Computed values

Task: estimate the LAK result for K4ZnNiSe4 in C2/m (remark: doubtful).
Answer: hole conductivity effective mass (directional harmonic mean) 0.666 m₀

Task: estimate the BEEF-vdW result for Y3ScO in Pm-3m.
Answer: density of states N(E) averaged over approximately EF ± 0.2 eV 1.283 states/eV per atom, G_VRH 23.92 GPa, VRH Young's modulus 64.08 GPa, C11 76.93 GPa, C12 61.43 GPa and C44 48.50 GPa